Calculated properties

CH₃C(O)CHCCHC(a) → CH₂C(O)CHCCHC(a) + H(a) on the Ir(111) facet / rev-vdW-DF2 (remark: this method missed its lab check) / activation barrier from the adsorbed reactant 0.77 eV
the reaction CH2CCH2* → CH2CCH* + H* on Ru(10-11) / rev-vdW-DF2 (remark: this method missed its lab check) / activation barrier from the adsorbed reactant 0.20 eV / energy of the transition state relative to the gas-phase reactant -2.72 eV
Al(CH₃CH(CH₂)CH₃)2Cl* → Al(CH₃CH(CH₂)CH₃)Cl* + CH₃CH(CH₂)CH₃* on the Al-terminated Al₃Ta(110) surface / rev-vdW-DF2 (remark: this method missed its lab check; a pose with a barely broken bond is lower; the top lies below the separated reactants or products) / activation barrier from the adsorbed reactant 0.13 eV
the reaction NH3* → NH2* + H* on N-terminated ε-TaN(10-11) / r²SCAN+rVV10//rev-vdW-DF2 (remark: the same calculation in rev-vdW-DF2 missed its lab check) / activation barrier from the adsorbed reactant 0.83 eV / energy of the transition state relative to the gas-phase reactant -1.01 eV
surface reaction Mo(NH₃)Cl₄(ads) → Mo(NH₂)Cl₄(ads) + H(ads) on the Mo/N-terminated (001) plane of β-Mo₂N / RPBE//rev-vdW-DF2 / activation barrier from the adsorbed reactant 1.34 eV
reaction cyclo[CH2CHCHCHCHCH]* → C6H6* + H* on Al-terminated Al3Ti(110) / RPBE//rev-vdW-DF2 / activation barrier from the adsorbed reactant 0.87 eV
surface step AlH₃(N(CH₃)₃)* → AlH₃* + N(CH₃)₃* on the Al/Rh-terminated RhAl(110) surface / optB88-vdW//rev-vdW-DF2 (remark: the same calculation in rev-vdW-DF2 missed its lab check; it probably has a faster way to split) / activation barrier from the adsorbed reactant 0.89 eV / energy of the transition state relative to the gas-phase reactant -2.14 eV
the reaction Mo((CH3)3CN)2(N(CH3)2)2* → Mo((CH3)3CN)(N(CH3)2)2* + (CH3)3CN* on Mo(110) precovered with 4.6 NH per nm², 1.75 nm² cell / r²SCAN+rVV10//rev-vdW-DF2 (remark: the same calculation in rev-vdW-DF2 missed its lab check on clean surfaces' barriers) / activation barrier from the adsorbed reactant 0.63 eV / energy of the transition state relative to the gas-phase reactant -3.35 eV / energy of the transition state less that on the clean surface, both relative to the gas 1.47 eV
the reaction Ni(dmap)2* → Ni(CH3N(CH3)CHCH(CH3)O)(dmap)* + H* on Ni/Si-terminated NiSi(111) precovered with 2.6 Si per nm², 1.54 nm² cell, dmap: 1-dimethylamino-2-propoxide / RPBE//rev-vdW-DF2 / activation barrier from the adsorbed reactant 2.41 eV / energy of the transition state relative to the gas-phase reactant 2.11 eV
reaction Ti(N(CH3)2)2(Cp)* → Ti(N(CH3)2)2* + (Cp)* on Si-terminated TiSi(210) (axes b < c < a) / r²SCAN+rVV10//rev-vdW-DF2 (remark: the same calculation in rev-vdW-DF2 missed its lab check; the saddle has no imaginary mode on a rigid slab; the surface itself rearranges; DFT didn't follow the whole path) / activation barrier from the adsorbed reactant 0.86 eV
Rh(211): CCCC* → 2 C2* / rev-vdW-DF2 (remark: this method missed its lab check) / activation barrier from the adsorbed reactant 0.73 eV
CCHCCHC* → CCHC* + CHC* on Co(0001) / optB88-vdW//rev-vdW-DF2 (remark: the same calculation in rev-vdW-DF2 missed its lab check; the barrier may be too low, as DFT didn't follow the whole path) / activation barrier from the adsorbed reactant 1.25 eV
PH₂_ad → PH_ad + H_ad on RhSi(011) (MnP-type, Si-terminated, axes b < a < c) / optB88-vdW//rev-vdW-DF2 (remark: the same calculation in rev-vdW-DF2 missed its lab check) / activation barrier from the adsorbed reactant 0.50 eV
Al(CH₂CHCH₂)(CH₃)₂* fragmentation step giving Al(CH₂CHCH₂)(CH₃)* + CH₃* on a CoAl(110) slab with an Al/Co mixed termination / rev-vdW-DF2 (remark: this method missed its lab check; a bond is so stretched that an adsorbate may be little more than its pieces; the path may not begin at the reactant's pose) / activation barrier from the adsorbed reactant 0.36 eV
the reaction cyclo[C(CH2CH3)(O)CHCHCHCH]* → CH3CH2C(O)CHCHCHCH* on Ni(111) / r²SCAN+rVV10//rev-vdW-DF2 (remark: the same calculation in rev-vdW-DF2 missed its lab check) / activation barrier from the adsorbed reactant 0.47 eV
Ti(CH₃)(NH)Cl₃* fragmentation step giving Ti(CH₃)Cl₃* + NH* on a TiN(100) slab with an N/Ti mixed termination / RPBE//rev-vdW-DF2 (remark: the barrier may be too low, as DFT didn't follow the whole path) / activation barrier from the adsorbed reactant 2.05 eV
the reaction H2O* → OH* + H* on Si-terminated C54-TiSi2(111) / r²SCAN+rVV10//rev-vdW-DF2 (remark: the same calculation in rev-vdW-DF2 missed its lab check) / activation barrier from the adsorbed reactant 0.64 eV / energy of the transition state relative to the gas-phase reactant 0.23 eV
*SiH₃N(C(CH₃)(NCH₃))(CH₃) → *SiH₂N(C(CH₃)(NCH₃))(CH₃) + *H over Cu(111) / optB88-vdW//rev-vdW-DF2 (remark: the same calculation in rev-vdW-DF2 missed its lab check; it probably has a faster way to split) / activation barrier from the adsorbed reactant 0.05 eV / energy of the transition state relative to the gas-phase reactant -0.78 eV
Sc(C₂H₄)Br₂* fragmentation step giving ScBr₂* + C₂H₄* on an Al₃Sc(111) slab with an Al/Sc mixed termination / rev-vdW-DF2 (remark: this method missed its lab check) / activation barrier from the adsorbed reactant 0.49 eV
the reaction SiH2CH2CHCH2* → SiHCH2CHCH2* + H* on Si-terminated PtSi(011) (axes b < a < c) / r²SCAN+rVV10//rev-vdW-DF2 (remark: the same calculation in rev-vdW-DF2 missed its lab check) / activation barrier from the adsorbed reactant 0.22 eV
reaction Ir(cyclo[CCHCHCHCH])* → Ir* + cyclo[CCHCHCHCH]* on Si-terminated IrSi(011) (axes b < a < c) / rev-vdW-DF2 (remark: this method missed its lab check; the saddle has no imaginary mode on a rigid slab) / activation barrier from the adsorbed reactant 1.57 eV
elementary step SiHF₃* + * → SiHF₂* + F* on CoSi₂(111) with Si termination / RPBE//rev-vdW-DF2 / activation barrier from the adsorbed reactant 1.22 eV / energy of the transition state relative to the gas-phase reactant 1.30 eV
Al(Me-amd)Cl₂* → Al(Me-amd)Cl* + Cl* on the Al/Ni-terminated NiAl(110) surface, Me-amd: N,N'-dimethylacetamidinate / rev-vdW-DF2 (remark: this method missed its lab check; the saddle has no imaginary mode on a rigid slab; close to its periodic image, so may depend on the cell's size; DFT didn't follow the whole path; the top lies below the separated reactants or products) / activation barrier from the adsorbed reactant 0.17 eV / energy of the transition state relative to the gas-phase reactant -1.38 eV
dissociation of adsorbed cyclo[CH₂CH₂CH₂CH₂CH] into cyclo[CH₂CH₂CH₂CHCH]* and H* on Al/Ir-terminated IrAl(110) / rev-vdW-DF2 (remark: this method missed its lab check) / activation barrier from the adsorbed reactant 0.46 eV